formula  symmetry  system  functional  result
NiMoO4  Cmcm  -  HSE06  lattice parameter a 5.677 Å; cell parameter along the b axis 8.617 Å; unit-cell edge length c 6.299 Å; ρ 4.713 g cm⁻³; mean nearest-neighbour distance 1.797 Å; separation of the closest pair of atoms 1.719 Å
Ba2Ag2S2Se  C2/m  -  HSE06  lattice parameter a 15.08 Å; cell parameter along the b axis 4.454 Å; unit-cell edge length c 6.308 Å; ρ 5.175 g cm⁻³; mean nearest-neighbour distance 2.730 Å; interaxial angle β in the conventional cell 106.3 degrees
orthorhombic Ag₂SnTe₃  Fdd2  Pb substitutional on Ag (Pb_Ag) (site 1 of 3), sublattice concentration 1/8  r2SCAN  lattice parameter a 9.175 Å; cell parameter along the b axis 28.31 Å; unit-cell edge length c 12.88 Å; mean distance between the dopant and its 4 nearest neighbours 3.160 Å; relative variation of the volume per atom 3.748 %
WSi4C5  R3m  V substituting for W, 1 in 4  r2SCAN  lattice parameter a 3.094 Å; unit-cell edge length c 39.13 Å; mean distance between the dopant and its 4 nearest neighbours 1.963 Å; relative variation of the volume per atom -0.507 %
rhombohedral Cd₂Zn₂Se₃Te  R3m  Cu substitutional on Cd (Cu_Cd) (site 1 of 2), sublattice concentration 1/8  r2SCAN  lattice parameter a 4.204 Å; unit-cell edge length c 41.71 Å; mean distance between the dopant and its 4 nearest neighbours 2.434 Å; relative variation of the volume per atom -2.292 %
tetragonal Cu₂ZnSnS₄ (CZTS)  I-42m  Cr substitutional on Zn (Cr_Zn), sublattice concentration 1/5  r2SCAN  lattice parameter a 5.444 Å; unit-cell edge length c 10.74 Å; mean distance between the dopant and its 4 nearest neighbours 2.380 Å; relative variation of the volume per atom 0.388 %
monoclinic Sr₂ZrPbO₆  P2₁/c  Ta substitutional on Zr (Ta_Zr), sublattice concentration 1/4  r2SCAN  lattice parameter a 5.831 Å; cell parameter along the b axis 5.929 Å; unit-cell edge length c 10.14 Å; mean distance between the dopant and its 6 nearest neighbours 1.998 Å; relative variation of the volume per atom 0.578 %
monoclinic Cs₂Al₂P₂S  C2/m  -  HSE06  lattice parameter a 13.12 Å; cell parameter along the b axis 3.978 Å; unit-cell edge length c 8.753 Å; ρ 3.498 g cm⁻³; mean nearest-neighbour distance 2.633 Å; interaxial angle β in the conventional cell 120.7 degrees